We ran r2SCAN + one-dimensional multiphonon theory with HSE06 coupling on Co$_{\mathrm{i}}$ in 4H-SiC (space group P6$_{3}$mc, no. 186) (total magnetic moment 2 μB for q = +1 and 1 μB for q = 0, metastable configuration at q = +1) (remark: one charge is never the lowest (negative U); other routes probably dominate; such values missed their lab check badly, and real capture can be far faster) and found that its direct multiphonon hole capture cross-section at room temperature, charge state 0 is 8.9e-16 cm². When Pb on Si's site in beta-Si3N4 (space group P63/m) (net spin 1 μB at charge -1 and 0 μB at charge -2) is calculated with DD-r2SCAN + one-dimensional multiphonon theory with HSE06 coupling (remark: one charge is never the lowest (negative U); it has rearranged away from the named sites; one vibration describes it poorly; from an extrapolated curve; other routes probably dominate; such values missed their lab check badly, and real capture can be far faster), the direct multiphonon hole capture cross-section at room temperature, charge state -2 is 1.6e-23 cm². We ran DD-r2SCAN + one-dimensional multiphonon theory with HSE06 coupling on As$_{\mathrm{O}}$ in β-Ga$_{2}$O$_{3}$ (on O bonded to 3 Ga at 1.91 Å on average, magnetization 1 μB per cell at charge +2 and 0 μB per cell at charge +1, not the lowest-energy form at charge +1) (remark: one charge is never the lowest (negative U); other routes probably dominate; depends on where the coupling is taken; such values missed their lab check badly, and real capture can be far faster) and found that its direct MPE electron capture cross section at room temperature (initial charge +2) is 1.2e-19 cm². We ran HISS + one-dimensional multiphonon theory with HSE06 coupling on Cu$_{\mathrm{Hf}}$ in baddeleyite-type HfO$_{2}$ (M$_{tot}$ = 1 μ_B at q = -2, M$_{tot}$ = 0 μ_B at q = -3) (remark: other routes probably dominate; such values missed their lab check badly, and real capture can be far faster) and found that its direct MPE electron capture cross section at room temperature (initial charge -2) is 3.4e-22 cm².